* SnKH (Ama2, #40): SCAN (remark: doubtful: it includes the strain energy of another functional's geometry) energy of formation -0.24 eV/atom
* ScGeSe (P4/nmm): N12 density of states within about 0.2 eV of the Fermi level 0.405 states/eV per atom
* CdO, slab cut parallel to the (101) plane, ≈10-Å-thick layer: HSE ionization energy 6.57 eV
* ordered AgTe₀.₅S₀.₅ (Cmc2₁, #36): GGA-PBEsol elastic Debye temperature 161.9 K
* Ni₃CoFe (P3m1, #156), Ru replacing Co (next to 6 Co, 3 Fe and 3 Ni), x_Ru = 25%: LDA density of states within about 0.4 eV of the Fermi level 1.399 states/eV per atom, spin polarisation near the Fermi level -33.27 %, net spin moment of the cell 19.3 μB, largest spin moment on one atom 2.232 μB
* TaSe₂H (Cm, #8): LDA calculated band gap 1.37 eV
* galena (PbS) (Fm3̄m, #225): GGA-PBEsol calculated gap between filled and empty levels 0.195 eV, calculated widest gap near the Fermi level 0.327 eV; vs expt.: band gap = 0.41 eV (cubic, 298 K)
* Cu₂Ag₃Co (C2/m, #12), (100)-oriented surface, 4.1 Å slab: GGA-PBEsol work function 4.51 eV
* EuCdSn (P63mc): r²SCAN (remark: doubtful) density of states within about 0.2 eV of the Fermi level 0.936 states/eV per atom
* Ni₄PdV (F4̄3m, #216), neutral N in an interstitial position, cell size N_atoms = 24: BEEF-vdW density of states within about 0.4 eV of the Fermi level 1.047 states/eV per atom
* Ni₃Co₂ (I4/mmm, #139): EAM (force field) volume 11.8 Å³/atom
* WNb₂TaSe₈ (Pmm2, #25), neutral antisite W on the Ta sublattice, cell size N_atoms = 48: HSE06+D3(BJ) density of states within about 0.4 eV of the Fermi level 0.330 states/eV per atom
* MgSiPAs, slab cut parallel to the (010) plane, ~8 Å slab cut parallel to the {110} planes of the tetragonal parent structure: LDA ionization energy 5.38 eV
* Bi₂YLa (R3̄m, #166): TM (remark: doubtful: it includes the strain energy of another functional's geometry) energy of formation -1.01 eV/atom
* Ga₂Te₅ (I4/m, #87): PET-MAD-S 1.6+D3(BJ) (machine-learned potential) energy of formation -0.30 eV/atom
* SnLiBr₃ (P2₁/m, #11), (010)-oriented surface, 6.5 Å slab: HSE electron affinity 3.42 eV